Computed values

Compound, Space group, Case, Theory, Remark, Result
Sn-O bond breaking by HF₂⁻(aq) in SnO₂ modeled as a Sn(OH)₃-OSn(OH)₃ cluster, -, "4 additional explicit waters, etchant concentration 1 mol/L, via initial coordination of the entering group to the metal", PBE0-D3(BJ)/SMD//B3LYP-D4, "this method missed its lab check; the change with temperature is unreliable; the metal has fewer neighbors than in many solids, so may react far more easily than its film; the metal may hold too few waters; ωB97M-V's barriers on metals are below measured ones; forms with a further bridge, which can be much lower, were left out", "log₁₀(k_TST/s⁻¹) per bond (80 °C, [etchant] = 1 M) 5.5"
cluster of 2 In atoms on α-cristobalite SiO₂(101) terminated by 2.4 OSi(CH3)3 and 2.4 OH groups per square nanometer, -, "minimum-energy configuration found, non-reacted with the surface", rev-vdW-DF2, the same calculation in r2SCAN+rVV10 missed its lab check; may include a change of the surface itself; an atom lies within the surface; the flat form isn't level, average energy per atom needed to remove all atoms of the cluster from the surface to vacuum as free atoms 0.89 eV
wurtzite AlN, P63mc, "Si on Al's site next to Y on Al's site, charge 0, spin 1/2, about C1 symmetry, nucleus: Al with 4 N at 1.87 to 1.90 Å, 3.13 Å from the atom with the most spin", DD-PBE0 on HSE06 geometries, -, quadrupole coupling constant C_Q(²⁷Al) -2.43 MHz; net unpaired spin inside the atomic Voronoi polyhedron 0.015 electrons
tetragonal (P42/nmc) Hf0.5Zr0.5O2, -, "clamped to the polar phase's (011) plane at +1% biaxial strain, in its own lowest orientation, one quasi-random Hf16Zr16O64 cell", HSE06 on r2SCAN+rVV10 geometries, not checked against measurements, calculated band-gap energy 6.0 eV